{"formula": "MgZn7Se8", "sg": "F-43m", "case": "interstitial Mn, an ordered alloy", "xc": "HSE06", "r_min(Mn–Se), charge state q = +2 [angstrom]": 2.49, "r_min(Mn–Se), charge state q = +1 [angstrom]": 2.43}